Formula, Symmetry, System, Functional, Remark, Result, expt.
Mn4Ir3PtSn4, "P-43m, No. 215", -, PET-OMat-S (machine-learned potential), not the ground state, Hill shear modulus 22.61 GPa; Young's modulus E in the Hill approximation 63.40 GPa; max. Γ phonon freq. (computed cell) 189.7 cm-1; ΔE_mix vs. F-43m MnPtSn and F-43m MnIrSn 3.295 meV/atom; Voigt-Reuss-Hill Poisson ratio ν_VRH 0.402; longitudinal sound velocity v_l (polycrystalline) 3.645 km/s, -
KCrS2(11-20) slab, "P-3m1, No. 164", 3.6 Å film, HSE06+SOC, -, net magnetic moment μ 0.75 μ_B/atom, -
Pt5Zn2Al, "Pbam, No. 55", "Au_Pt (next to 1 Al, 7 Pt and 4 Zn), 1 in 20", r2SCAN, -, D(E) averaged from about 0.4 eV below to about 0.4 eV above E_F 0.312 states/eV per atom, -
Ti4NbGa3(101) slab, "I4/mcm, No. 140", 9.0 Å film, HSE06, doubtful: it includes the strain energy of another functional's geometry, γ_surf 2.01 J m-2, -
Ni7Al, Fm-3m, "neutral B interstitial, 32-atom cell", r2SCAN, -, D(E) averaged from about 0.4 eV below to about 0.4 eV above E_F 0.877 states/eV per atom; spin polarization ratio near the Fermi energy -58.16 %; maximum local spin moment 0.856 Bohr magnetons, -
W5As4(110) slab, "I4/m, No. 87", 20.3 Å film, HSE06, doubtful: it includes the strain energy of another functional's geometry, γ_surf 1.15 J m-2, -
CoNi3Si8, "Cmmm, No. 65", "neutral V_Ni (site 2 of 2), 24-atom cell, from the pure elements", LDA, doubtful: it includes the strain energy of another functional's geometry, defect formation enthalpy ΔH_f 2.64 eV, -
SrPd4Si4(100) slab, "I4/m, No. 87", 8.3 Å film, PET-OMat-S (machine-learned potential), -, γ_surf 1.07 J m-2, -
Rb2ScInBr6, "R-3, No. 148", "neutral In_i, 30-atom cell, from the pure elements", r2SCAN, -, defect formation enthalpy ΔH_f 1.76 eV, -
cubic SrTiO3, Pm-3m, "Ce substituting for Ti, 1 in 8", DD-RSH-CAM, -, calculated largest eigenvalue gap in the neighborhood of the Fermi level 4.423 eV; calculated energy separation between the highest filled and lowest empty states 4.423 eV, undoped SrTiO3 (Pm-3m): band gap = 3.2 eV (bulk)
TiRuPtAl, "P4mm, No. 99", "Sc_Ti, 1 in 8", HSE06, -, D(E) averaged from about 0.4 eV below to about 0.4 eV above E_F 0.257 states/eV per atom, -
Ta2WC3, "I4/mmm, No. 139", -, r²SCAN+rVV10+SOC, doubtful: it includes the strain energy of another functional's geometry, formation enthalpy -0.40 eV per atom, -
YI3, -, "neutral I vacancy (2-fold site) in a sheet, 32-atom cell", r2SCAN, -, total spin magnetic moment of the cell 1 Bohr magnetons; maximum local spin moment 0.160 Bohr magnetons, -
BaV2O6, "C2/m, No. 12", "N_O (site 2 of 3), 1 in 36", PBEsol, -, total spin magnetic moment of the cell 1 Bohr magnetons; maximum local spin moment 0.599 Bohr magnetons, -
MgCu5(10-10) slab, "R32, No. 155", 5.2 Å film, r²SCAN+rVV10, -, γ_surf 1.76 J m-2, -
Mg2AgGaSe4(100) slab, "I-42m, No. 121", 6.0 Å film, r2SCAN, -, ionisation energy 6.00 eV, -
Y3Sc3RhSi2, "P-62m, No. 189", -, PET-OMAD-S (machine-learned potential), -, atomic volume 21.7 A^3/atom, -
ScRu4Sn6(001) slab, "I-42m, No. 121", 14.6 Å film, HSE06, -, E_vac − E_F 4.74 eV, -
Al4CO4, Cmc21, "As substituting for C, 1 in 6", r2SCAN, -, calculated largest eigenvalue gap in the neighborhood of the Fermi level 4.040 eV; calculated energy separation between the highest filled and lowest empty states 0.000 eV, -
BaZnAlSi2(100) slab, "I-4m2, No. 119", 8.9 Å film, r2SCAN, -, γ_surf 0.69 J m-2, -
In3Ga4AsSb6, "Cm, No. 8", "Ge_Sb (site 1 of 6), 1 in 18", PET-OMat-S (machine-learned potential), -, substitution energy 0.46 eV, -
Y3Pd2Sn3, "P-62m, No. 189", -, PBEsol, -, atomic volume 22.7 A^3/atom, -
TiVSnS6, "R3, No. 146", "isolated sheet, 1 layer", r²SCAN+D3(BJ), -, average nearest-neighbour interatomic distance 2.343 Å; height difference Δz between the highest and lowest atoms 2.784 Å; length of lattice vector a 6.074 Å, -
Ag7Al, "C2/m, No. 12", "neutral V_Ag (next to 10 Ag and 2 Al), 32-atom cell", BEEF-vdW, -, D(E) averaged from about 0.4 eV below to about 0.4 eV above E_F 0.294 states/eV per atom, -
AgSn2, "I4/mmm, No. 139", "Pb_Sn, 1 in 18", BEEF-vdW, -, D(E) averaged from about 0.4 eV below to about 0.4 eV above E_F 0.395 states/eV per atom, -
SrCa2PSb, "P4mm, No. 99", -, SevenNet-l3i5 (machine-learned potential), doubtful: it relaxed to a cell whose proportions differ from the given one's by over 8%, C44 7.12 GPa; Voigt-Reuss-Hill Poisson ratio ν_VRH 0.330; longitudinal sound velocity v_l (polycrystalline) 3.650 km/s; S-wave velocity of the polycrystalline material 1.841 km/s; Θ_D (elastic) 185.2 K, -
Ga5AlP4As2(010) slab, "Cm, No. 8", 17.5 Å film, LDA, doubtful: it includes the strain energy of another functional's geometry, γ_surf 0.86 J m-2, -
NbAu4, I4/m, "(101) surface, 10.5 Å film", WC, doubtful: it includes the strain energy of another functional's geometry, γ_surf 1.78 J m-2, -
Y3Sc2In2N7, R3m, -, HSE06, -, calculated largest eigenvalue gap in the neighborhood of the Fermi level 1.889 eV; calculated energy separation between the highest filled and lowest empty states 1.889 eV, -
CsAcTe2(11-20) slab, "R-3m, No. 166", 9.7 Å film, HSE06, -, calculated lowest direct bandgap 2.612 eV, -
CdAl4Sb4S(11-20) slab, "R3m, No. 160", 4.3 Å film, HSE06, -, calculated lowest direct bandgap 2.390 eV, -
SmTl3, "Pm-3m, No. 221", -, r²SCAN+SOC, -, net magnetic moment μ 1.50 μ_B/atom, -